* SiO2 (amorphous, dried, strained and exposed Si, free OH: 1.4/nm²), surface Si atom (bonded to 5 O; 2.0 Å below the adsorbate-free surface's top heavy atom) beside intact adsorbed BF3, coverage 0.69 × 10¹⁴ cm⁻²: r2SCAN+rVV10 (remark: one small patch, and a learned potential made the glass; the surface is metastable, as it has a lower form; at best metastable, as a reacted form is lower) d_min(Si–O) 1.64 Å, largest bond length d(Si–O) 1.98 Å